Within PBEsol ΔSCF on r2SCAN+rVV10 geometries, a surface O atom (bonded to 2 Si, and to Hf of the adsorbate; 0.7 Å below the adsorbate-free surface's top heavy atom) beside intact adsorbed Hf(NEtMe)4 on OH-terminated amorphous SiO2 (4.1 OH nm⁻²) (areal coverage of 0.69 per square nanometer) (remark: its lab check passed, but had no case like this; one small patch, and a learned potential made the glass; the surface is metastable, as it has a lower form; at best metastable, as a reacted form is lower) is found to have an EB(O 1s) (adsorbate-free surface E_vac = 0, calibrated to one experimental line) of 537.37 eV and a ΔEB(O 1s) relative to the substrate line of -0.80 eV.